First-principles data

pristine Ru(0001), tricarbonyl(trimethylenemethane)ruthenium adsorbed on a full inhibitor layer of 2,2,6,6-tetramethyl-3,5-heptanedione (enol) (bound by Hthd → C11H19O2* + ½ H2; 1.9 per nm²), less one molecule per cell,, in-plane cell area 1.57 nm²
functional: rev-vdW-DF2//r2SCAN+rVV10
remark: not checked against measurements
adsorption energy for molecular (undissociated) adsorption, negative if favorable: -0.98 eV

amorphous SiO2 with 4.1 OH per nm², (cyclopentadienyl)tris(dimethylamido)hafnium adsorbed on a full inhibitor layer of methanesulfonic acid (bound by MeSO3H + OH* → CH3SO3* + H2O; 3.4 per nm²), 1.45 nm² cell
functional: HSE06-D3(BJ)//r2SCAN+rVV10
remark: not checked against measurements; one patch of a glass that a learned potential made; the slab has a lower form
adsorption energy for molecular (undissociated) adsorption, negative if favorable: -0.84 eV